With HISS, we obtain for Ba2MgInZn2Ga4 (space group C222) a near-Fermi-level density of states (DOS, window half-width ≈ 0.4 eV) of 0.321 states/eV per atom, a highest Γ-point phonon frequency of the simulation cell of 237.4 cm-1 and a ΔH_mix relative to BaMgZnGa2 (I-4m2) and BaInZnGa2 (I-4m2) of -12.38 meV per atom.
Calculations on Ca2MgTe2S (space group Immm) with HSE06 yield a volume of 27.6 Å^3/atom.
With PBEsol+D3(BJ), we obtain for tetragonal Ga3AsBi2 (space group I-4m2) (with the lattice vectors of Ga3AsSb2) a calculated band gap E_g of 0.00 eV.
Calculations on tetragonal Au2AgAl (space group P4/mmm) (with the lattice vectors of Au2AgZn) with HSE06 yield a near-Fermi-level density of states (DOS, window half-width ≈ 0.2 eV) of 0.218 states/eV per atom and a mean Fermi velocity ⟨v_F⟩ of 12.33 10⁵ m/s.
Calculations on monoclinic Sr5CaO6 (space group C2/m) with mBEEF (remark: doubtful) yield a m_e* of 0.55 m_0.
Calculations on tetragonal HfAlC2 (space group P4/mmm) with PET-MAD-S 1.6 (machine-learned potential) yield an isotropic shear modulus μ (Hill approximation) of 139.4 GPa, a Young's modulus E in the Hill approximation of 350.2 GPa, an elastic modulus C11 of 408.2 GPa, an elastic modulus C12 of 188.1 GPa, an elastic modulus C13 of 132.2 GPa and an elastic modulus C33 of 435.5 GPa.
Calculations on monoclinic Ba3Pd3Zn3GaSi2 (space group Cm) with rev-vdW-DF2 yield a near-Fermi-level density of states (DOS, window half-width ≈ 0.4 eV) of 0.586 states/eV per atom.
Calculations on ZrNbGa2Sb2 (space group P4mm) with r2SCAN+SOC yield a volume of 20.5 Å^3/atom.
With PET-MAD-S 1.6 (machine-learned potential), we obtain for monoclinic Cd4Hg2Se2TeS3 (space group C2) a lowest zone-center optical phonon frequency (negative if imaginary) of 14.75 cm-1.
With HSE06, we obtain for rhombohedral ScZnAlO4 (space group R3m) (uniaxial strain ∥ [0001]: +1.2%) a calculated lowest direct bandgap of 4.991 eV.
Calculations on tetragonal Hf3Si2 (space group P4/mbm) ((001) in-plane biaxial strain of -1%) with PET-OMat-S (machine-learned potential) yield a lowest zone-center optical phonon frequency (negative if imaginary) of 98.35 cm-1.
With PBEsol, we obtain for tetragonal Ta2MoLi (space group P4/mmm) a volume of 15.7 Å^3/atom.